First-principles data

## orthorhombic RhWO5 in #51
DFT-PBEsol results
remark: doubtful
formation energy: -1.46 eV/atom

## rhombohedral CaSb in #160
r2SCAN+SOC results
remark: doubtful: it includes the strain energy of another functional's geometry
formation energy: -1.02 eV/atom

## tetragonal MgAg2GeS4 in #82
DFT-r2SCAN results
formation energy: -0.67 eV/atom

## TaNb2Mo3 in Amm2
optB88-vdW results
remark: doubtful: it includes the strain energy of another functional's geometry
formation energy: -0.10 eV/atom

## orthorhombic Ge2Si7C in #44
r2SCAN+rVV10 results
formation energy: 0.20 eV/atom

## cubic MgAgCuIn in #216
DFT-HSE06 results
remark: doubtful: it includes the strain energy of another functional's geometry
formation energy: -0.14 eV/atom

## A15 Ti3Ir in Pm-3n
PET-OMat-S (machine-learned potential) results
formation energy: -0.61 eV/atom

## trigonal Mn2CoO6 in #162
r2SCAN-L results
remark: doubtful: it includes the strain energy of another functional's geometry
formation energy: -1.59 eV/atom